Simulation summary

SnNbO4 (Cmmm)
functional: r²SCAN+rVV10
atomic volume: 12.0 Å^3/atom

CrSnF7 (C2221)
functional: DFT (r2SCAN)
atomic volume: 12.3 Å^3/atom

CuMgBe2AlO5 (R3m), (11-20) surface
functional: DFT (r2SCAN)
surface energy: 1.05 J/m²

Mg₆Ga₂As₂Se₅ (R-3m)
functional: r²SCAN+rVV10
mass density: 4.48 g/cc
energy relative to competing phases: 27 meV atom⁻¹
cohesive energy (E_coh): 3.56 eV atom⁻¹

BaSc₂Te₄(1 1 1) slab (P2/m)
functional: DFT (r2SCAN)
surface energy: 0.27 J/m²

Co₃Pt (P2₁/m)
functional: DFT (r2SCAN)
net magnetization: 1.49 μB/atom

Fe₃Co₃Si₂ (Pn-3m)
functional: DFT (r2SCAN)
E_f: -0.38 eV atom⁻¹

MgPt₂Ga (I4/mmm)
functional: DFT (r2SCAN)
atomic volume: 14.9 Å^3/atom

MgAs₂N₄ (R-3)
functional: DFT (r2SCAN)
atomic volume: 12.8 Å^3/atom

DyMn4Al8 (I4/mmm)
functional: DFT (r2SCAN)
remark: 4f moments left out
net magnetization: 0.00 μB/atom

CsY₂Te₃(01-11) slab (P-3m1)
functional: r²SCAN+rVV10
work function Φ: 2.46 eV

nickel orthosilicate (Ni₂SiO₄) (Fd-3m)
functional: r²SCAN+U+rVV10
calculated smallest direct gap: 3.72 eV